Simulation summary

crystal & symmetry & case & method & remark & result & lab value \\
\hline
Fe3Ga2 & - & (10-11) film, about 8 Å thick & GGA-PBEsol & - & density of states N(E) averaged over approximately E_F ± 0.2 eV 0.873 states/eV per atom; spin polarization around the Fermi energy -36.67 %; largest single-site spin moment (m_max) 2.263 μB & - \\
CdLiRbS2(010) slab & C2/m & d_slab = 8.4 Å & HSE & - & computed min. direct gap 2.828 eV & - \\
Pt3Ti3Ge2Si & Imm2 & neutral Pt-on-Ge antisite (PtGe), 36-atom cell, chemical potentials of the pure elements & GGA-PBEsol & doubtful & formation enthalpy 2.39 eV & - \\
SrCaTi2O6 & I-42m & (100) surface, 10.8 Å film & LDA+U & doubtful: it includes the strain energy of another functional's geometry & specific surface energy 1.42 J/m^2 & - \\
La5Si3O & P63/mcm & Cl atom occupying an O lattice site (ClO), 1 out of 4 & TASK & - & density of states N(E) averaged over approximately E_F ± 0.4 eV 0.514 states/eV per atom & - \\
HfNiAuAl & P-3m1 & (10-10) surface, 7.3 Å film & WC & doubtful: it includes the strain energy of another functional's geometry & specific surface energy 2.42 J/m^2 & - \\
ordered Hf1.5Zr0.5Pd & P4mm & neutral Zr-on-Hf antisite (ZrHf) (next to 5 Hf, 4 Pd and 4 Zr), 24-atom supercell & r²SCAN & - & average outward movement of the atoms coordinating the defect site 0.013 Å; largest displacement magnitude among host-lattice atoms 0.028 Å & - \\
titanium disilicide (TiSi2) & P3212 & Cd atom occupying a Ti lattice site (CdTi), 1 out of 9 & r²SCAN & - & lattice constant a 4.750 Å; cell length c 6.589 Å; mean distance between the dopant and its 10 nearest neighbours 2.827 Å; relative change in volume per atom 2.342 % & - \\
ZnAgPd2 & Fm-3m & - & r²SCAN & - & lattice constant a 6.219 Å & - \\
InAu2(100) slab & Cmc21 & d_slab = 4.4 Å & r²SCAN & doubtful: the cells may differ in a second way, such as a distortion that only some of them made, so their differences needn't come from the stated change & electron work function 4.37 eV & - \\
V2CrS4 & P-1 & P atom occupying a S lattice site (P_{S}) (5-fold site), 1 out of 16 & GGA-PBEsol & - & energy of substitution 0.88 eV & - \\
Mn4Cr3(001) slab & I4/mmm & d_slab = 9.7 Å & PBEsol+DMFT & - & maximum long-time d-shell magnetic moment in the paramagnetic phase 0.729 μB; largest instantaneous d-electron local moment 2.254 μB; m*/m_band 1.665 & - \\
Sc4NiCu2Ga & R-3m & (11-20) surface, 6.8 Å film & HSE & - & computed band gap 0.00 eV & - \\
wurtzite cadmium selenide(10-10) slab & - & d_slab = 11.2 Å & vdW-DF2 & - & computed band gap 1.18 eV & bulk CdSe (P63mc): band gap = 1.7 eV (bulk) \\
AlIn4P2As3 & Cm & - & GGA-PBEsol & - & computed band gap 0.32 eV & - \\
cadmium pyroniobate (Cd2Nb2O7) & C2/m & - & SevenNet-l3i5 (machine-learned potential) & - & E_f -2.05 eV atom⁻¹ & - \\
MnCa2I6 & R-3 & - & optB88-vdW & doubtful & direction-averaged hole mass m_h (harmonic mean) 2.868 mₑ & - \\
HgZn4S3Te2 & R3m & (11-20) surface, 8.1 Å film & GGA-PBEsol & - & ionization potential 5.54 eV & - \\
AlGaPdLa(11-20) slab & R3m & d_slab = 6.4 Å & GGA-PBEsol & - & electron work function 3.90 eV & - \\
Au3Ca2Sr & P4/mmm & - & r²SCAN & - & density of states N(E) averaged over approximately E_F ± 0.2 eV 0.649 states/eV per atom & - \\
Sr3Cd2P4 & C2/m & Si substituting for P (8-fold site), 1 in 16 & LDA & doubtful: it includes the strain energy of another functional's geometry & energy of substitution 1.23 eV & - \\
TiSn2S2Se4 & P-3m1 & Zr substituting for Ti, 1 in 4 & HSE06+D3(BJ) & - & computed widest DOS gap near the Fermi level E_F 0.630 eV; computed electronic gap between occupied and empty levels 0.630 eV & - \\
VP2O7 & P1 & neutral vanadium-on-P antisite, 40-atom supercell & r2SCAN+D3(BJ)-ATM & - & net magnetic moment of the simulation cell (spin only) 4 μB; largest single-site spin moment (m_max) 0.768 μB & - \\
ScBi4SbTe9 & Cm & - & MS-B86bl & doubtful: it includes the strain energy of another functional's geometry & E_f -0.36 eV atom⁻¹ & - \\